Computed values

monoclinic Sn$_5$O$_2$(PO$_4$)$_2$ [No. 5] was studied in r²SCAN, where its volume equals 17.7 Å³ per atom.